Ti4Ag3Au5 (I4mm), I4mm order with 60% unlike pairs
functional: r²SCAN
ΔE_f: -0.23 eV atom⁻¹

Y2H2BrI3 (P-3m1), P-3m1 order with 5% unlike pairs
functional: rev-vdW-DF2
ΔE_f: -1.55 eV atom⁻¹

Ta3Cr2 (I4/mmm), +2.4% biaxial strain in the (001) plane
functional: GGA-PBEsol
atomic volume: 15.4 Å³/atom

Ca2Pt2Hg (Immm)
functional: r²SCAN
density of states within about 0.2 eV of the Fermi energy: 0.405 states/eV per atom
G_Hill: 28.93 GPa
Hill-averaged Young's modulus: 77.76 GPa
Poisson's ratio (Voigt–Reuss–Hill average): 0.344
v_L (polycrystal): 3.486 km s⁻¹
transverse elastic wave velocity in the polycrystal: 1.700 km s⁻¹

Nb4W5 (I4/mmm)
functional: HSE
density of states within about 0.2 eV of the Fermi energy: 0.510 states/eV per atom

CrAsS4 (C2/m), started as C2/m (form 2)
functional: r²SCAN
remark: doubtful: it includes the strain energy of another functional's geometry
energy relative to the C2/m (form 1) phase: 19.85 meV per atom

Hg3SnZnTe5 (R3m)
functional: HISS
calculated band gap: 0.00 eV

SiCP2 (P1)
functional: r²SCAN
ΔE_f: 0.23 eV atom⁻¹